Simulation summary

* Cu$_2$Pt$_3$Co [No. 156], Ir dopant on a Pt site (next to 3 Co and 9 Pt), 16.7% Ir-doped: LDA density of states within about 0.4 eV of the Fermi level 0.854 states/eV per atom, spin polarisation near the Fermi level -22.68 %, net spin moment of the cell 3.835 μB, largest spin moment on one atom 1.773 μB
* rock-salt PbSe [Fm-3m], (001) surface, 9.4 Å film: LDA electron affinity 3.98 eV; vs experiment: PbSe (Fm-3m): electron affinity 4.2 eV
* Ge$_2$SiC [No. 156], Mn dopant on a Si site (next to 4 C), 1 out of 8: LDA (remark: doubtful: it includes the strain energy of another functional's geometry) substitution energy 1.14 eV
* PbGe$_2$C [No. 187], (11$\bar{2}$0) surface, 3.9 Å thin film: LDA computed band gap 0.00 eV
* BiSbSeTe$_2$ [No. 11], sheet, 2-layer slab: HSE06 electron affinity 4.39 eV
* MoTiSi$_4$ [No. 22], (110) surface, 6.1 Å thin film: PET-OMAD-S (machine-learned potential) surface energy 2.54 J/m2
* BSb [F-43m], (110) surface, 5.6 Å film: r²SCAN+rVV10 (remark: doubtful: it includes the strain energy of another functional's geometry) surface energy 1.47 J/m2
* GaInTe$_2$ [No. 186], sheet, 3-layer slab: PBE+D3(BJ) computed band gap 0.53 eV
* Rh$_4$SbAs [No. 166]: PET-OMAD-S (machine-learned potential) elastic constant C44 70.92 GPa
* MoNiSi [F-43m], Fe substituting for Ni, 1 in 8: rSCAN (remark: doubtful: it includes the strain energy of another functional's geometry) substitution energy -0.17 eV
* ZnCd$_3$Se$_4$ [No. 25]: PBE (remark: doubtful) static permittivity 12.6
* Hg$_2$AsI [No. 160], sheet, 3-layer slab: r²SCAN+D4 (remark: doubtful) work function 3.62 eV